Calculated properties

[r²SCAN+U] hexagonal cesium copper oxide (Cs4Cu6O5) (P-62c): calculated min. direct gap = 1.85 eV
[r²SCAN0] wurtzite MgO: total magnetic moment per atom = 0.00 μ_B/atom
[r²SCAN] Mg3P2 (P-3m1), (01-11) surface: ionization potential (IP) = 3.97 eV
[r²SCAN] triclinic O3RaSi (P-1): cell volume per atom = 17.3 A^3/atom
[HSE06 with spin-orbit coupling where it matters, at 300 K] rhombohedral As2Cl2Mg (R-3m): conduction-band DOS effective mass from HSE06 = 2.37 m_e
[r²SCAN] trigonal GeLaO6Ta (P312): shear elastic modulus = 60 GPa, modulus of elasticity in tension = 158 GPa
[r²SCAN] double perovskite Ba2MgO6U: shear elastic modulus = 62 GPa, modulus of elasticity in tension = 158 GPa
[G0W0 from r²SCAN, with spin-orbit coupling where it matters, averaged at 300 K, over all directions] cubic PtSSi (P2_13): ⟨me*⟩ (G₀W₀) = 1.42 m_e